| Crystal | Space group | System | Functional | Remark | Result | lab value |
|---|---|---|---|---|---|---|
| Mo$_3$Ru | Pm$\bar{3}$n, cubic | $\mathrm{v_{Mo}}^{×}$ defect, 32-atom cell | DFT (r2SCAN) | - | density of states within about 0.4 eV of the Fermi level 0.981 states/eV per atom | - |
| TiSnS$_4$ (0 0 1) | P2$_1$/c, monoclinic | 9.1 Å film | DFT (LDA) | - | density of states within about 0.2 eV of the Fermi level 0.138 states/eV per atom | - |
| SnSiGe2 | P3m1 | - | r²SCAN+rVV10 | - | density of states within about 0.4 eV of the Fermi level 0.080 states/eV per atom | - |
| LaPd | P2$_1$/m, monoclinic | - | DFT (PBEsol) | - | volume 24.5 Å³/atom | - |
| Ca$_3$Sc$_3$ZnS$_8$ | R$\bar{3}$m, rhombohedral | - | r²SCAN-L | - | density of states within about 0.4 eV of the Fermi level 0.261 states/eV per atom | - |
| Rh$_4$P$_4$SeS$_3$ | R3, rhombohedral | - | hybrid DFT (HSE06) | - | formation energy -0.93 eV/atom | - |
| TiCoAl (1 0 0) | I4mm, tetragonal | 5.6 Å film | DFT (PBEsol) | - | magnetic moment 0.19 μB/atom | - |
| La$_4$In$_2$O (1 0 0) | I4/mmm, tetragonal | 4.9 Å film | DFT (PBEsol) | - | work function 2.72 eV | - |
| ZrTe$_3$ | P2$_1$/m, monoclinic | - | r²SCAN+D3(BJ) | - | mean distance from Te to its nearest neighbour 2.883 Å | - |
| InAl$_4$PAs$_4$ | Cm, monoclinic | - | DFT (PBEsol) | - | volume 23.3 Å³/atom | - |
| PdGeS | Pca2$_1$, orthorhombic | - | PET-OMat-S (machine-learned potential) | - | formation energy -0.44 eV/atom | - |
| Co (0001) | P6/mmm, hexagonal | 10.4 Å film | hybrid DFT (HSE06) | doubtful: the cells may be in different spin or electronic states, so their differences needn't come from the stated change | work function 4.19 eV | Co (P63/mmc): work function = 5.2 eV (single crystal, (0001) face, angle-resolved photoemission) |